Simulation summary

Formula; Symmetry; Case; Method; Remark; Result
Nb5Si3; Fmmm; Bi_Nb defect (4-fold site), 1 of 20 replaced; mBEEF; -; electronic DOS in a window of about ±0.4 eV centered on the Fermi energy 0.477 states/eV per atom
NaBeP; P-6m2; (11-20) surface, thickness t = 3.7 Å; HSE; -; calculated bandgap 1.74 eV
Hf4ZnInC2; P-6m2; -; AM05; -; electronic DOS in a window of about ±0.4 eV centered on the Fermi energy 0.490 states/eV per atom
BaSn5Te6; C2/m; neutral V_Sn defect (site 1 of 3), supercell of 36 atoms; r²SCAN; -; "mean radial shift ⟨Δr⟩ of the defect's first neighbours (negative if inward) 0.076 Å; maximum host-atom displacement Δr_max 0.218 Å"
Ti3Mo; Imma; -; SOGGA; -; electronic DOS in a window of about ±0.2 eV centered on the Fermi energy 1.380 states/eV per atom
TiSi2; P3212; Mo_Si defect, 1 of 18 replaced; r²SCAN+D3(BJ)-ATM+SOC; -; electronic DOS in a window of about ±0.4 eV centered on the Fermi energy 0.448 states/eV per atom
Ti4InSnC2; P-6m2; -; HSE; -; electronic DOS in a window of about ±0.4 eV centered on the Fermi energy 0.314 states/eV per atom
IrPtNi2Al4; I4mm; (100) surface, 6.1 Å film; GGA-PBEsol; -; surface energy γ 1.81 J/m^2
Sn2Ge4Te3S3; Pm; -; MACE-MPA-0 (machine-learned potential); doubtful: it relaxed to a cell whose proportions differ from the given one's by over 8%; enthalpy of formation -0.19 eV atom⁻¹
Nb2Sn; I4/mmm; -; MVS; -; "electronic DOS in a window of about ±0.2 eV centered on the Fermi energy 0.444 states/eV per atom; Fermi velocity averaged over the Fermi surface 4.826 10⁵ m/s"
MgTiZn2; P4/mmm; -; TM; -; electronic DOS in a window of about ±0.4 eV centered on the Fermi energy 0.563 states/eV per atom
Sr2SnGe2; P4/mbm; neutral V_Sn defect, 30-atom cell, chemical potentials of the pure elements; SOGGA; doubtful: it includes the strain energy of another functional's geometry; formation energy 1.75 eV
MnFeB2; Amm2; -; GGA-PBEsol; without LO-TO splitting; maximum zone-center phonon frequency (no LO-TO splitting) 772 cm-1
Y2Pd5Ag; I4/mmm; -; r²SCAN; -; "lattice constant a 5.902 Å; unit cell dimension c 8.013 Å"
Nb2Mo2O9N; Imma; distant dopant pair; r²SCAN; -; "electronic DOS in a window of about ±0.4 eV centered on the Fermi energy 0.174 states/eV per atom; defect pairing energy (negative when pairing is favourable) -0.136 eV"
ZrIrCu; Cmcm; -; GGA-PBEsol; -; enthalpy of formation -0.57 eV atom⁻¹